reaction Ru(EtCp)2* → Ru(EtCp)* + (EtCp)* on Ru(0001) precovered with 5.0 O per nm², 1.59 nm² cell / harmonic transition-state theory on optB88-vdW//rev-vdW-DF2 (remark: the same calculation in rev-vdW-DF2 missed its lab check on clean surfaces' barriers; a lower path, on which other bonds change too, may exist; the path may rise further; only an estimate, as no saddle converged; may be too fast, as any rise to the separated fragments isn't counted) / log10 of the forward rate constant in s⁻¹ at 200 °C: -4.7 / log10 of the forward rate constant in s⁻¹ at 300 °C: -1.6 / log10 of the forward rate constant in s⁻¹ at 400 °C: 0.6
reaction Mo(N(CH3)2)* → Mo* + N(CH3)2* on Mo(110) precovered with 10.7 O per nm², 1.12 nm² cell / harmonic transition-state theory on optB88-vdW//rev-vdW-DF2 (remark: the same calculation in rev-vdW-DF2 missed its lab check on clean surfaces' barriers; the layer rearranges into a higher form than its reference, and a lower one may exist; the layer has a lower arrangement that the search missed; the barrier may be too high, as the path starts above the reactants' lowest state) / log10 of the forward rate constant in s⁻¹ at 200 °C: -2.5 / log10 of the forward rate constant in s⁻¹ at 300 °C: 0.2 / log10 of the forward rate constant in s⁻¹ at 400 °C: 2.1
dissociation of Al(CH3CH(CH2)CH3)2Cl* into Al(CH3CH(CH2)CH3)2* and Cl* on Al-terminated γ-TiAl(110) / harmonic transition-state theory on RPBE//rev-vdW-DF2 / log10 of the forward rate constant in s⁻¹ at 200 °C: 11.2 / log10 of the forward rate constant in s⁻¹ at 300 °C: 11.4 / log10 of the forward rate constant in s⁻¹ at 400 °C: 11.7 / log10(k_rev/s⁻¹) at 300 °C, per site at unit coverages: 11.4 / log10 γ at 300 °C, γ = reaction probability per gas-surface collision: -7.0
PtCl(CO)2* → PtCl(CO)* + CO* on Si-terminated PtSi(011) (b < a < c) / harmonic transition-state theory on optB88-vdW//rev-vdW-DF2 (remark: the same calculation in rev-vdW-DF2 missed its lab check on barriers; a bond is so stretched that an adsorbate may be little more than its pieces; the barrier may be too low, as DFT didn't follow the whole path) / log10 of the forward rate constant in s⁻¹ at 200 °C: 7.8 / log10 of the forward rate constant in s⁻¹ at 300 °C: 8.8 / log10 of the forward rate constant in s⁻¹ at 400 °C: 9.5
H loss from SiH2N(C(CH3)(NCH3))(CH3)* to give SiHN(C(CH3)(NCH3))(CH3)* + H* on the Co(0001) facet / harmonic transition-state theory on rev-vdW-DF2 (remark: this method missed its lab check on barriers) / log10 of the forward rate constant in s⁻¹ at 200 °C: 12.0 / log10 of the forward rate constant in s⁻¹ at 300 °C: 12.1 / log10 of the forward rate constant in s⁻¹ at 400 °C: 12.2 / log10(k_rev/s⁻¹) at 300 °C, per site at unit coverages: 10.4
the reaction BO* → B* + O* on Ir(211) / harmonic transition-state theory on optB88-vdW//rev-vdW-DF2 (remark: the same calculation in rev-vdW-DF2 missed its lab check on barriers; the barrier may be too low, as DFT didn't follow the whole path) / log10 of the forward rate constant in s⁻¹ at 200 °C: -3.7 / log10 of the forward rate constant in s⁻¹ at 300 °C: -0.9 / log10 of the forward rate constant in s⁻¹ at 400 °C: 1.1 / log10(k_rev/s⁻¹) at 300 °C, per site at unit coverages: 1.9
reaction Cu(dmap)2* → Cu(dmap)* + dmap* on Al-terminated θ-CuAl2(001) precovered with 1.6 dmap per nm², 1.83 nm² cell, dmap: 1-dimethylamino-2-propoxide / harmonic transition-state theory on rev-vdW-DF2 (remark: this method missed its lab check on clean surfaces' barriers; the layer rearranges into a higher form than its reference, and a lower one may exist; the surface itself rearranges; the barrier may be far too high, as the top wasn't joined to the reactant; no saddle, as the path falls straight to the products; may be too fast, as any rise to the separated fragments isn't counted) / log10 of the forward rate constant in s⁻¹ at 200 °C: 4.3 / log10 of the forward rate constant in s⁻¹ at 300 °C: 5.6 / log10 of the forward rate constant in s⁻¹ at 400 °C: 6.6
reaction Ta(CH3C(CH2)(CH3)N)(N(CH3)2)3* → Ta(N(CH3)2)3* + CH3C(CH2)(CH3)N* on Si-terminated TaSi2(10-12) / harmonic transition-state theory on rev-vdW-DF2 (remark: this method missed its lab check on barriers; the barrier may be far too high, as the path may not begin at the reactant's lowest pose) / log10 of the forward rate constant in s⁻¹ at 200 °C: -9.0 / log10 of the forward rate constant in s⁻¹ at 300 °C: -5.4 / log10 of the forward rate constant in s⁻¹ at 400 °C: -2.8 / log10(k_rev/s⁻¹) at 300 °C, per site at unit coverages: -18.8
SiF(ads) + H(ads) → HF(ads) + Si(ads) on Si-terminated NbSi2(10-12) / harmonic transition-state theory on RPBE//rev-vdW-DF2 / log10(kf/s⁻¹) at 200 °C, per site at unit coverages: -11.0 / log10(kf/s⁻¹) at 300 °C, per site at unit coverages: -6.8 / log10(kf/s⁻¹) at 400 °C, per site at unit coverages: -3.8 / log10(k_rev/s⁻¹) at 300 °C, per site at unit coverages: 6.2
reaction Mo(N(CH3)2)4* → Mo(N(CH3)2)3* + N(CH3)2* on Si-terminated tetragonal MoSi2(112) precovered with 15.7 Si per nm², 1.65 nm² cell / harmonic transition-state theory on r²SCAN+rVV10//rev-vdW-DF2 (remark: the same calculation in rev-vdW-DF2 missed its lab check on clean surfaces' barriers; the surface itself rearranges; the layer rearranges into a lower form than its reference; an adsorbed state may be short-lived; the barrier may be too high, as the path starts above the reactants' lowest state; the search may have missed a lower arrangement of the layer; the layer is metastable) / log10 of the forward rate constant in s⁻¹ at 200 °C: 6.1 / log10 of the forward rate constant in s⁻¹ at 300 °C: 7.4 / log10 of the forward rate constant in s⁻¹ at 400 °C: 8.3
surface step cyclo[C(CH2CH3)(SiCl)CHCHCHCH]* → cyclo[C(CH2CH3)(Si)CHCHCHCH]* + Cl* on the Ru/Si-terminated CsCl-type RuSi(110) surface / harmonic transition-state theory on RPBE//rev-vdW-DF2 / log10 of the forward rate constant in s⁻¹ at 200 °C: 3.6 / log10 of the forward rate constant in s⁻¹ at 300 °C: 5.2 / log10 of the forward rate constant in s⁻¹ at 400 °C: 6.3 / log10(k_rev/s⁻¹) at 300 °C, per site at unit coverages: 12.0
elementary step Al(CH3)2* + RhCl(CO)2* → Al(CH3)2Cl* + Rh(CO)2* on Al/Rh-terminated RhAl(110) / harmonic transition-state theory on RPBE//rev-vdW-DF2 / log10(kf/s⁻¹) at 200 °C, per site at unit coverages: 13.0 / log10(kf/s⁻¹) at 300 °C, per site at unit coverages: 13.1 / log10(kf/s⁻¹) at 400 °C, per site at unit coverages: 13.1 / log10(k_rev/s⁻¹) at 300 °C, per site at unit coverages: 5.8
H-transfer step from adsorbed CH3NHCHCH2 to the Rh(111) surface, CH3NHCHCH2* → CH3NHCCH2* + H* / harmonic transition-state theory on r²SCAN+rVV10//rev-vdW-DF2 (remark: the same calculation in rev-vdW-DF2 missed its lab check on barriers; the slab's lower magnetic state isn't used) / log10 of the forward rate constant in s⁻¹ at 200 °C: 8.4 / log10 of the forward rate constant in s⁻¹ at 300 °C: 9.2 / log10 of the forward rate constant in s⁻¹ at 400 °C: 9.8 / log10(k_rev/s⁻¹) at 300 °C, per site at unit coverages: 7.4 / log10 γ at 300 °C, γ = reaction probability per gas-surface collision: 0.0
the reaction SiHCl* → SiH* + Cl* on Ni-terminated δ-Ni2Si(100) (axes b < a < c) / harmonic transition-state theory on optB88-vdW//rev-vdW-DF2 (remark: the same calculation in rev-vdW-DF2 missed its lab check on barriers) / log10 of the forward rate constant in s⁻¹ at 200 °C: 10.0 / log10 of the forward rate constant in s⁻¹ at 300 °C: 10.4 / log10 of the forward rate constant in s⁻¹ at 400 °C: 10.8 / log10(k_rev/s⁻¹) at 300 °C, per site at unit coverages: 10.2
step Al(Me-amd)(CH3)_ad → Al(Me-amd)_ad + CH3_ad on the Al/Ir-terminated IrAl(110) slab, Me-amd: N,N'-dimethylacetamidinate / harmonic transition-state theory on rev-vdW-DF2 (remark: this method missed its lab check on barriers) / log10 of the forward rate constant in s⁻¹ at 200 °C: 8.3 / log10 of the forward rate constant in s⁻¹ at 300 °C: 9.2 / log10 of the forward rate constant in s⁻¹ at 400 °C: 9.8 / log10(k_rev/s⁻¹) at 300 °C, per site at unit coverages: 6.6
reaction Ti(HN(CH3)2)(N(CH3)2)2(NH2)(Cp)* → Ti(N(CH3)2)2(NH2)(Cp)* + HN(CH3)2* on N/Ti-terminated TiN(100) / harmonic transition-state theory on r²SCAN+rVV10//rev-vdW-DF2 (remark: the same calculation in rev-vdW-DF2 missed its lab check on barriers) / log10 of the forward rate constant in s⁻¹ at 200 °C: 12.6 / log10 of the forward rate constant in s⁻¹ at 300 °C: 12.7 / log10 of the forward rate constant in s⁻¹ at 400 °C: 12.7 / log10(k_rev/s⁻¹) at 300 °C, per site at unit coverages: -2.1
reaction H2* → 2 H* on Al/Ni-terminated NiAl(110) precovered with 8.5 Cl per nm², 0.94 nm² cell / harmonic transition-state theory on RPBE//rev-vdW-DF2 / log10 of the forward rate constant in s⁻¹ at 200 °C: -0.1 / log10 of the forward rate constant in s⁻¹ at 300 °C: 1.6 / log10 of the forward rate constant in s⁻¹ at 400 °C: 2.7 / log10(k_rev/s⁻¹) at 300 °C, per site at unit coverages: 12.4 / log10(sr) at 300 °C, with sr the reactive sticking coefficient without blocking by the layer: -10.5
loss of one H atom from adsorbed C2H5 to the Al/Co-terminated CoAl(110) surface, leaving CH3CH* and H* / harmonic transition-state theory on r²SCAN+rVV10//rev-vdW-DF2 (remark: the same calculation in rev-vdW-DF2 missed its lab check on barriers; the slab's lower magnetic state isn't used) / log10 of the forward rate constant in s⁻¹ at 200 °C: 10.5 / log10 of the forward rate constant in s⁻¹ at 300 °C: 11.0 / log10 of the forward rate constant in s⁻¹ at 400 °C: 11.3 / log10(k_rev/s⁻¹) at 300 °C, per site at unit coverages: 4.3
CH2NH2* → CHNH2* + H* on the Si-terminated CoSi2(111) surface / harmonic transition-state theory on optB88-vdW//rev-vdW-DF2 (remark: the same calculation in rev-vdW-DF2 missed its lab check on barriers) / log10 of the forward rate constant in s⁻¹ at 200 °C: 9.8 / log10 of the forward rate constant in s⁻¹ at 300 °C: 10.6 / log10 of the forward rate constant in s⁻¹ at 400 °C: 11.1 / log10(k_rev/s⁻¹) at 300 °C, per site at unit coverages: 10.6
elementary step *SiH4 → *SiH3 + *H on Si-terminated C54-TiSi2(111) in the presence of 4.4 preadsorbed CH3CH(CH3)O per nm², 1.36 nm² cell / harmonic transition-state theory on optB88-vdW//rev-vdW-DF2 (remark: the same calculation in rev-vdW-DF2 missed its lab check on clean surfaces' barriers; the surface itself rearranges; the layer rearranges into a lower form than its reference; an adsorbed state may be short-lived; it may split as it lands; the layer has a lower arrangement that the search missed; counts from the reactant's rearranged layer; the top may be too high, as its layer is in a higher form than the reactant's; the search may have missed a lower arrangement of the layer) / log10 of the forward rate constant in s⁻¹ at 200 °C: 1.4 / log10 of the forward rate constant in s⁻¹ at 300 °C: 2.8 / log10 of the forward rate constant in s⁻¹ at 400 °C: 3.8
the reaction CuI* + Si* → Cu* + SiI* on Cu(111) / harmonic transition-state theory on optB88-vdW//rev-vdW-DF2 (remark: the same calculation in rev-vdW-DF2 missed its lab check on barriers; only an estimate, as no saddle converged) / log10(kf/s⁻¹) at 200 °C, per site at unit coverages: 9.5 / log10(kf/s⁻¹) at 300 °C, per site at unit coverages: 10.1 / log10(kf/s⁻¹) at 400 °C, per site at unit coverages: 10.6 / log10(k_rev/s⁻¹) at 300 °C, per site at unit coverages: 13.1
the reaction CH3C(C)NC* → CH3CC* + CN* on Ni(111) / harmonic transition-state theory on rev-vdW-DF2 (remark: this method missed its lab check on barriers) / log10 of the forward rate constant in s⁻¹ at 200 °C: 2.1 / log10 of the forward rate constant in s⁻¹ at 300 °C: 4.1 / log10 of the forward rate constant in s⁻¹ at 400 °C: 5.5 / log10(k_rev/s⁻¹) at 300 °C, per site at unit coverages: 3.8
decomposition of surface-bound SiH3CH3 to surface-bound CH3 and SiH3 on silicon-terminated Mo3Si(110) / harmonic transition-state theory on RPBE//rev-vdW-DF2 / log10 of the forward rate constant in s⁻¹ at 200 °C: 2.2 / log10 of the forward rate constant in s⁻¹ at 300 °C: 3.9 / log10 of the forward rate constant in s⁻¹ at 400 °C: 5.2 / log10(k_rev/s⁻¹) at 300 °C, per site at unit coverages: 4.9 / log10 γ at 300 °C, γ = reaction probability per gas-surface collision: -6.6
CH2NH* → CH2N* + H* on the Al-terminated Al3Ti(110) surface / harmonic transition-state theory on RPBE//rev-vdW-DF2 / log10 of the forward rate constant in s⁻¹ at 200 °C: 6.1 / log10 of the forward rate constant in s⁻¹ at 300 °C: 7.3 / log10 of the forward rate constant in s⁻¹ at 400 °C: 8.2 / log10(k_rev/s⁻¹) at 300 °C, per site at unit coverages: 3.8 / log10 γ at 300 °C, γ = reaction probability per gas-surface collision: -3.8
reaction Mo(N(CH3)2)2(NH)* → Mo(N(CH3)2)(NH)* + N(CH3)2* on Mo/N-terminated β-Mo2N(001) / harmonic transition-state theory on optB88-vdW//rev-vdW-DF2 (remark: the same calculation in rev-vdW-DF2 missed its lab check on barriers; only an estimate, as no saddle converged) / log10 of the forward rate constant in s⁻¹ at 200 °C: 7.6 / log10 of the forward rate constant in s⁻¹ at 300 °C: 8.5 / log10 of the forward rate constant in s⁻¹ at 400 °C: 9.2 / log10(k_rev/s⁻¹) at 300 °C, per site at unit coverages: 7.8
the reaction Al(CH3CH(CH2)CH3)(Cp)* → Al(CH3CH(CH2)CH3)* + (Cp)* on Al-terminated RuAl(100) / harmonic transition-state theory on optB88-vdW//rev-vdW-DF2 (remark: the same calculation in rev-vdW-DF2 missed its lab check on barriers) / log10 of the forward rate constant in s⁻¹ at 200 °C: 7.5 / log10 of the forward rate constant in s⁻¹ at 300 °C: 8.6 / log10 of the forward rate constant in s⁻¹ at 400 °C: 9.5 / log10(k_rev/s⁻¹) at 300 °C, per site at unit coverages: 10.2
reaction Hf(N(CH3)2)2(NH)* → Hf(N(CH3)2)2N* + H* on Hf/N-terminated HfN(100) / harmonic transition-state theory on rev-vdW-DF2 (remark: this method missed its lab check on barriers; the program warned about an electronic state) / log10 of the forward rate constant in s⁻¹ at 200 °C: -0.3 / log10 of the forward rate constant in s⁻¹ at 300 °C: 2.0 / log10 of the forward rate constant in s⁻¹ at 400 °C: 3.6 / log10(k_rev/s⁻¹) at 300 °C, per site at unit coverages: 0.8